Within ωB97X-D3(BJ), the gas-phase ligand exchange MoH(O)2Br + AlH3 → MoH2(O)2 + AlH2Br is found to have a reacting Mo-Br bond length in reactant 1 of 2.39 Å, a Mayer's bond order for the reacting molybdenum-bromine bond in the first-listed reactant of 1.03, a net charge on the Mo atom in reactant 1 by Hirshfeld partitioning of 0.83 e, a length of the reacting Al–H bond in the second reactant of 1.59 Å, a Mayer bond order of the reacting Al-H bond in the second reactant of 0.95 and a Hirshfeld charge of the aluminum atom in the second reactant of 0.49 e.

Within r2SCAN, InAlP$_{2}$ (P-4m2) with a substitutional Mg concentration of 6.8×10²⁰/cm³ (6.25% of Al lattice sites) (ordered alloy, periodically repeated neutral dopants, lattice constants fixed at the undoped r2SCAN values, no SOC) (remark: the same calculation in HSE06 missed its lab check) is found to have a calculated energy gap change due to doping, between the band edges of host character of 0.007 eV.

Within r2SCAN, an O atom (bonded to 1 In and 3 Zn; 3.15 Å from the defect) at interstitial H (charge +1; as a hydroxyl; nearest metals Zn at 2.4 Å, Zn at 2.5 Å, In at 2.6 Å, In at 2.7 Å and In at 2.7 Å) in non-crystalline In-Zn oxide of metal composition In:Zn = 1:3 (remark: such values missed their lab check; a learned potential made the glass) is found to have a ¹⁷O quadrupole coupling C_Q (eQV_zz/h) of 2.71 MHz and an EFG tensor asymmetry of 0.82.

Within HSE06 on r2SCAN geometries, an O atom (bonded to 1 Ga and 2 Zn at 1.81 to 1.91 Å) in non-crystalline Ga-Zn oxide of metal composition Ga:Zn = 1:1 (pristine, quenched model 6) (remark: such values missed their lab check; a learned potential made the glass; the sign means little, as η is near 1) is found to have a ¹⁷O quadrupole coupling C_Q (eQV_zz/h) of 4.80 MHz.

the reaction Al(C$_{2}$H$_{5}$)I* → Al(C$_{2}$H$_{5}$)* + I* on Al-terminated D023-ZrAl$_{3}$(110) was studied in harmonic transition-state theory on optB88-vdW//rev-vdW-DF2 (remark: the same calculation in rev-vdW-DF2 missed its lab check on barriers; no saddle was found on the path), where its log10(k$_{rev}$/s⁻¹) at 300 °C, per site at unit coverages equals 12.1.

Within r2SCAN, an O atom (bonded to 3 In and 1 Zn; 3.72 Å from the defect) at an O vacancy holding one H (charge +1; as H on metal; the missing O was bonded to 3 In and 1 Zn; nearest metals In at 1.8 Å, Zn at 2.0 Å, In at 2.2 Å, Ga at 3.5 Å and Zn at 3.7 Å) in amorphous In-Ga-Zn oxide (In:Ga:Zn = 2:1:2) (remark: not checked against measurements; a learned potential made the glass; includes a lasting rearrangement of the glass; without the cell's charged background, about 0.2 eV higher per unit of positive charge; with the core hole its sign may differ) is found to have an O 1s binding energy shift in the initial-state approximation, relative to the O mean in the pristine film of 0.27 eV and an initial-state O 1s core-level shift (CLS) from the same atom's binding energy in the pristine structure of 0.18 eV.

Within rev-vdW-DF2//r2SCAN+rVV10, the reaction Hf(NMe2)2* + 2 F* → Hf vacancy + HfF2(NMe2)2(g) at a top Hf atom (originally bonded to 6 F) on HfF$_{4}$(-111) slab (periodic surface cell, 1.78 nm² in area) (remark: not checked against measurements; a state may be metastable) is found to have an etch product desorption energy of 2.87 eV.

Within RPBE//rev-vdW-DF2, the reaction SiH2I2* → SiHI2* + H* on Co/Si-terminated CoSi(100) precovered with 8.5 Cl per nm² (1.17 nm² cell) (remark: the layer rearranges into a higher form than its reference, and a lower one may exist; it binds differently on the clean surface; the clean surface's value is doubtful) is found to have a change in apparent activation energy relative to the clean surface, both measured from the gas phase of 3.98 eV.

Within HSE06 on r2SCAN geometries, 3C-SiC (F-43m) with S on 1.56% of the Si sites (7.6×10²⁰ cm⁻³) (periodic array of neutral dopants, at the undoped r2SCAN lattice, site symmetry -43m, no spin-orbit coupling) (remark: not checked against measurements; another form is close in energy, and other methods may prefer it) is found to have a change in VBM energy due to doping, with the host atom cores as reference of -0.034 eV, a spectral weight retained by the valence band edge of 97 %, a S-projected weight of the valence-band edge of 0.2 %, a CBM energy of the doped crystal relative to the pristine CBM, after alignment at the host cores of -0.131 eV, a Bloch spectral weight of the CB edge of 97 % and a percentage contribution of sulfur to the conduction band minimum (CBM) of 4.8 %.

Within ωB97M-V/SMD//B3LYP-D4 with no outer waters, aqueous [Ge(H3SiO4)2(OH)3]⁻ (trigonal bipyramidal, singlet, ligand bound by 2 O, protonated at O ×6; ligand, in any protonation state: silicate) is found to have an IAO-derived charge on the germanium atom of 1.73 e, an average charge of one H$_{3}$SiO$_{4}$ ligand from intrinsic atomic orbital analysis of -0.65 e, an IAO charge per coordinated OH group (avg.) of -0.48 e and a most positive H atomic charge (IAO) of 0.421 e.

Within RPBE//r2SCAN+rVV10, the reaction AlCl3(g) → AlCl2* + Cl* (dissociative adsorption; AlCl2 goes to the N atom and Cl to the Al atom) at two bonded surface atoms (bare Al and bare N) on bare AlN(11-20) (simulation box cross-sectional area: 1.07 nm2) (remark: r2SCAN+rVV10 missed its lab check on barriers) is found to have an activation energy E$_{a}$ measured from the adsorbed state of 2.70 eV, a transition-state energy relative to the separated reactants of 0.34 eV and a reverse barrier from an intermediate of 2.68 eV.

Within PBEsol with a finer k-mesh on r2SCAN+rVV10 geometries, a short-circuited TiN(111)/Al$_{0.67}$Sc$_{0.33}$N(0001)/TiN(111) capacitor with a wurtzite film and Ti-terminated electrodes (8 cation layers, zigzag-chain ordered alloy, rock-salt TiN lattice-matched to the film, abrupt monodomain, interfacial electrode metal plane at the top interface substituted by Ru, polarization directed away from the top interface) (remark: the same calculation in HSE06 missed its lab check; the electrode is strained by up to 5.6%; an electrode reconstructed) is found to have an electron Schottky barrier height with polarization pointing away from the interface of 1.41 eV, an electron injection barrier at the electrode to which the polarization points of 1.37 eV, a hole barrier height for polarization directed away from the interface of 1.43 eV and a hole Schottky barrier height with polarization pointing toward the interface of 1.46 eV.

An H atom (of a hydroxyl; nearest O at 1.002 and 1.67 Å; its O has Ga at 1.87 Å (which has 4 O), Zn at 1.94 Å (4 O)) at interstitial H (charge -1; as a hydroxyl; nearest metals Ga at 2.3 Å, Zn at 2.4 Å, In at 3.0 Å, Ga at 3.1 Å and In at 3.1 Å) in amorphous In-Ga-Zn-O (In:Ga:Zn = 1:1:2) was studied in r2SCAN (remark: such values missed their lab check, which had only other elements; a learned potential made the glass; it may ionize in a larger cell; metals trap two of the electrons, and in HSE06 such forms are almost never as stable as charge +1), where its ²H QCC (C_Q) equals 0.187 MHz and its EFG tensor asymmetry equals 0.15.

Within HSE06 on r2SCAN geometries, an O atom (bonded to 4 Ga; 2.57 Å from the defect) at interstitial H (charge -1; as H on metal; nearest metals Ga at 1.6 Å, Ga at 2.8 Å, Ga at 2.9 Å, Ga at 3.0 Å and Ga at 3.2 Å) in amorphous Ga2O3 (remark: such values missed their lab check; a learned potential made the glass; usually not the lowest form at this charge) is found to have a ¹⁷O quadrupole coupling C_Q (eQV_zz/h) of 3.39 MHz.

a shorted capacitor of polar (Pca21) Hf0.5Zr0.5O2 (001) between NbN(001) electrodes (8 cation planes thick, ordered alloy, rock-salt NbN strained to fit the film, abrupt single-domain model, polarization counted from cubic fluorite) was studied in RPBE on r2SCAN+rVV10 geometries (remark: not checked against measurements; the electrode is strained by up to 6.6%; the film became distorted at an interface), where its normal component of the electric field within the film (negative if directed against the polarisation) equals -6.1 MV/cm.

zinc-doped silicon (Fd-3m) with a substitutional dopant concentration of 7.7×10²⁰ cm⁻³ (1.56 at.%) (neutral dopants arranged periodically, cell fixed to the undoped r2SCAN cell) was studied in r2SCAN, where its mean linear strain ε$_{lin}$ if the fixed-cell constraint were released equals 0.036 % and its doping-induced linear strain coefficient β (ε = βN) equals 0.46 Å^3.

zinc-blende-type AlN alloyed with Ga and La at cation fractions of 4.17% and 4.17%, respectively (zero stress, one Al$_{44}$Ga$_{2}$La$_{2}$N$_{48}$ special quasirandom structure (SQS)) was studied in r2SCAN+rVV10 (remark: not checked against measurements), where its energy relative to the wurtzite-type (B4) structure equals 44.2 meV per formula unit.

Within rev-vdW-DF2, subsurface B_i in PtSi(011) (Si termination) (axis convention b < a < c, θ(B) = 1.3 nm⁻², preferred site 0–2.37 Å deep) (remark: a host atom moved far off its site) is found to have a lowest of three vibrational eigenfrequencies with only the B atom free to move of 512 cm^-1, a vibrational wavenumber of B in the frozen host (intermediate mode of three) of 547 cm^-1 and a highest of the three vibrational frequencies of B (host atoms fixed) of 663 cm^-1.

An O atom (in OH; bonded to H, and to Ti of the surface) of the adsorbed product of the step H2O → OH* + H* (H2O dissociates at a bond to H) on bare TiN(100) (coverage 0.86 per nm²) was studied in r2SCAN ΔSCF on r2SCAN+rVV10 geometries (remark: its lab check passed, but had no case like this; the product may have lower forms), where its E$_{B}$(O 1s) (E$_{F}$ = 0, calibrated to one experimental line) equals 530.71 eV.

An O vacancy (charge +2; 1.2 Å into the amorphous Al2O3 from the interface; nearest its centre are Al at 2.2 Å, O at 2.2 Å and O at 2.6 Å) in a stack of amorphous Al$_{2}$O$_{3}$ film on amorphous In$_{3}$GaZn$_{2}$O$_{8}$ was studied in PBEsol on HSE06 geometries (remark: atoms' shifts narrowly missed their lab check; one small model of the interface; includes a wider rearrangement of the stack), where its defect-induced initial-state In 3d core-level shift for one atom 3.4 Å from the defect center equals 0.01 eV, its defect-induced initial-state O 1s core-level shift for one atom 3.4 Å from the defect center equals 0.11 eV, its defect-induced initial-state Al 2p core-level shift for one atom 3.5 Å from the defect center equals 0.40 eV, its defect-induced initial-state Ga 2p core-level shift for one atom 3.6 Å from the defect center equals 0.30 eV and its defect-induced initial-state Al 2p core-level shift for one atom 3.7 Å from the defect center equals -0.09 eV.

The band of the bend of NH bonded to two Si (the 3rd highest in wavenumber of 3 such; one mode per cell) at the reacting site after the step N-H* + SiMe3Cl → N-SiMe2Cl* + CH4 on (0001) surface of β-Si$_{3}$N$_{4}$ bearing 6.0 NH$_{2}$ and 6.0 NH per square nanometer (computational cell 1.5 nm² in area) was studied in PBEsol (remark: not checked against measurements; the product may have lower forms), where its infrared intensity I$_{⊥}$ (per cell, field perpendicular to the surface plane) equals 0.6 km/mol.

Within RPBE//r2SCAN+rVV10, the reaction 1/2 Br2(g) → Br(surface) on rhodium (111) surface, bare before adsorption, with 8.0 × 10¹⁴ Br atoms/cm² adsorbed (periodic surface cell, 0.75 nm² in area) (remark: r2SCAN+rVV10 missed its lab check; r2SCAN+rVV10's magnetism here may be an artefact) is found to have a mean differential reaction energy over the range from zero to this coverage of -0.98 eV and an interval-averaged reaction energy (coverage from 5.4/nm² to the current coverage) of 0.04 eV.

Within HSE06, Ti on Si's site next to interstitial N in 4H-SiC in P63mc (in its lowest form at each charge) (remark: not checked against measurements) is found to have a relaxation volume of the defect with charge 0 of 14.7 Å^3, a rate of change of formation energy with (001) in-plane biaxial tensile strain at charge 0 of -530 meV/%, a rate of change of the formation energy with uniaxial-stress tensile strain along [100], q = 0, lowest value over orientations of -266 meV/% and a dE_f/dε for uniaxial stress ∥ [100] (ε > 0 in tension, q = 0, max. over orientations) of -97 meV/%.

An O atom (bonded to 2 In, 1 Ga and 1 Zn; 2.57 Å from the defect) at an O vacancy holding one H (charge -1; as H on metal; the missing O was bonded to 1 In, 1 Ga and 1 Zn; nearest metals Ga at 1.6 Å, In at 1.9 Å, Zn at 1.9 Å, Ga at 3.2 Å and In at 3.5 Å) in amorphous InGaZnO$_{4}$ generated with a cooling rate of 3 K/ps was studied in r2SCAN (remark: such values missed their lab check; a learned potential made the glass; metals trap two of the electrons, and in HSE06 such forms are almost never as stable as charge +1; includes a lasting rearrangement of the glass), where its ¹⁷O quadrupole coupling C_Q (eQV_zz/h) equals 6.03 MHz and its EFG tensor asymmetry equals 0.48.